Simulation summary

With DFT (r2SCAN), we obtain for a (101)-oriented Co3Fe13 surface (P4/mmm, tetragonal) a H adsorption energy (r2SCAN) of -0.77 eV, a N adsorption energy (r2SCAN) of -1.28 eV and a r²SCAN adsorption energy difference ΔE_H* − ΔE_N* of 0.51 eV.

Calculations on a (110)-oriented BiNiHf surface (F-43m, cubic) (slab: large) with DFT (r2SCAN) yield a H adsorption energy (r2SCAN) of -1.131 eV.

With DFT (r2SCAN), we obtain for a (011)-oriented Sn4Cu4Pr3 surface (Immm, orthorhombic) (slab: large) a H adsorption energy (r2SCAN) of -0.203 eV.

With DFT (r2SCAN), we obtain for a (210)-oriented PtTiSi surface (Pnma, orthorhombic) a H adsorption energy (r2SCAN) of -0.54 eV, a N adsorption energy (r2SCAN) of -1.91 eV and a r²SCAN adsorption energy difference ΔE_H* − ΔE_N* of 1.366 eV.